uncovered (110) surface of GeO2 with the rutile structure, ordered monolayer of the thiol C18H38S (R-SH → RS* + H*, R = octadecyl, H* on a surface anion), 2.8 molecules per nm², 1 per cell
functional: rev-vdW-DF2
remark: this kind of calculation missed its lab check; sensitive to the slab's thickness; such changes were mostly too negative
change in work function on coating (the step in the vacuum level, with no band bending): -1.75 eV

β-Si3N4 [#176], substitutional magnesium on the silicon site complexed with substitutional boron on the silicon site (Mg_Si–B_Si), charge -2, spin 1/2, about Cs symmetry, nucleus: Si with 4 N at 1.72 to 1.74 Å, 3.36 Å from the atom with the most spin, mean of 2 alike
functional: PBEsol on HSE06 geometries
net spin on the atom (in its Voronoi cell): 0.001 electrons

m-HfO2(001) on a-SiO2, O atom (bonded to 2 Si at 1.63 to 1.98 Å and 1 Hf at 2.16 Å; 2.5 Å from the defect's centre; 0.7 Å into the amorphous SiO2 from the interface) at interstitial H (charge -1; 3.1 Å into the amorphous SiO2 from the interface) in a stack
functional: r²SCAN ΔSCF on HSE06 geometries
remark: atoms' shifts narrowly missed their lab check; one small model of the interface
core-level O 1s binding-energy shift (relative to the same atom without the defect): 0.46 eV

wurtzite AlN [P63mc], Ca on Al's site next to Ga on Al's site, charge 0, spin 1/2, about C1 symmetry, nucleus: N with 2 Al at 1.90 to 1.93 Å, 1 Ga at 1.95 Å and 1 Ca at 2.22 Å, with the most spin
functional: r²SCAN on HSE06 geometries
quadrupole coupling eQVzz/h of ¹⁴N: 4.20 MHz
net spin on the atom (in its Voronoi cell): 0.693 electrons